According to r2SCAN, hexagonal tungsten monocarbide in P-6m2 (WC-type structure, in hydrostatic tension) has a distance between the W-C neighbours that the load stretches most (at 0% mean linear strain) of 2.199 Å, a distance between the W-C neighbours that the load stretches most (at 0.8% mean linear strain) of 2.216 Å, a distance between the W-C neighbours that the load stretches most (at 2% mean linear strain) of 2.242 Å, a distance between the W-C neighbours that the load stretches most (at 4% mean linear strain) of 2.285 Å, a distance between the W-C neighbours that the load stretches most (at 6% mean linear strain) of 2.328 Å and a distance between the W-C neighbours that the load stretches most (at 8% mean linear strain) of 2.371 Å.